{"formula": "atomic H adsorbed on Ni/Si-terminated NiSi(111) precovered with 5.2 H per nm²", "case": "1.16 nm² cell", "xc": "rev-vdW-DF2", "remark": "this method missed its lab check on clean surfaces; the layer rearranges into a higher form than its reference, and a lower one may exist; the search may have missed a lower arrangement of the layer", "formation energy (against H2(g)) [eV]": 0.00, "change in adsorption energy from the clean surface (positive if weaker) [eV]": 0.61}
{"formula": "cyclo[CH(SiH2)CHCHCHCH] ring adsorbed on Si-terminated IrSi(011) (b < a < c setting)", "xc": "RPBE//rev-vdW-DF2", "remark": "the same calculation in rev-vdW-DF2 missed its lab check", "formation energy (against SiH4(g), CH4(g) and H2(g)) [eV]": 5.45}
{"formula": "CH3N(CH)CH2CN(CH)CH3 adsorbed on the Al/Co-terminated CoAl(110) surface", "xc": "RPBE//rev-vdW-DF2", "remark": "the same calculation in rev-vdW-DF2 missed its lab check", "formation energy (against CH4(g), NH3(g) and H2(g)) [eV]": 9.46}
{"formula": "hydrogen interstitial defect in a-In-Ga-O, In/Ga = 1/2", "case": "mean over 5 sites with 2 Ga around the site, Fermi level at the conduction band minimum, against ½H2", "xc": "HSE06", "remark": "a learned potential made the glass; not checked against measurements", "formation energy (charge -1, counting only the hydride at -1) [eV]": 1.15}
{"formula": "Ru(CH2CHCCH2) adsorbed on Ru(10-15)", "xc": "r²SCAN+rVV10//rev-vdW-DF2", "remark": "the same calculation in rev-vdW-DF2 missed its lab check", "formation energy (against Ru(s), CH4(g) and H2(g)) [eV]": 3.17}
{"formula": "interstitial H near the a-Al2O3/a-In3GaZn2O8 interface", "case": "2.5 Å into the amorphous In3GaZn2O8 from interface 1, bonded to 1 O at charge +1, bonded to 1 O at charge -1, Fermi level at the VBM of amorphous In3GaZn2O8, against H2 molecules", "xc": "HISS", "remark": "one site in one model; not checked against measurements", "formation energy (charge +1) [eV]": -3.91}
{"formula": "an interstitial N2 molecule in amorphous InGaZnO4 of low density (5.24 g/cm³)", "case": "at a site beside a void where it rests at charge 0 as an N2 molecule, with N bonded to no metal, and N bonded to In at 2.61 Å, Fermi level at the conduction band minimum, against N2 gas", "xc": "HISS", "remark": "a learned potential made the glass; not checked against measurements; without dispersion; one site in one model", "formation energy (charge 0) [eV]": 0.08}
{"formula": "atomic H adsorbed on Si-terminated CoSi2(111) precovered with 6.3 I per nm²", "case": "1.12 nm² cell", "xc": "r²SCAN+rVV10//rev-vdW-DF2", "remark": "the same calculation in rev-vdW-DF2 missed its lab check on clean surfaces; the layer rearranges into a lower form than its reference", "formation energy (against H2(g)) [eV]": -0.46, "change in adsorption energy from the clean surface (positive if weaker) [eV]": 0.05}
{"formula": "MoH2(cyclo[CCHCHCHCH])Cp adsorbed on Mo(110)", "xc": "optB88-vdW//rev-vdW-DF2", "remark": "the same calculation in rev-vdW-DF2 missed its lab check", "formation energy (against Mo(s), CH4(g) and H2(g)) [eV]": 7.27}
{"formula": "CHC on tetragonal WSi2(112) with Si termination", "xc": "RPBE//rev-vdW-DF2", "remark": "the same calculation in rev-vdW-DF2 missed its lab check", "formation energy (against CH4(g) and H2(g)) [eV]": 3.08}
{"formula": "CHCHC on the Si-terminated C49-TiSi2(021) surface (a < c < b)", "xc": "r²SCAN+rVV10//rev-vdW-DF2", "remark": "the same calculation in rev-vdW-DF2 missed its lab check", "formation energy (against CH4(g) and H2(g)) [eV]": 3.45}
{"formula": "O-site Cl dopant in a-Ga2O3", "case": "O position with first-shell Ga at 1.83, 1.91, 1.92 Å in the undefected host, EF at the CB minimum, (1/2)Cl2 and (1/2)O2 as energy references", "xc": "HISS", "remark": "a learned potential made the glass; not checked against measurements; one site in one model; the ion has left its site, so it's more like an interstitial near a neutral vacancy", "formation energy (charge -1) [eV]": 2.80}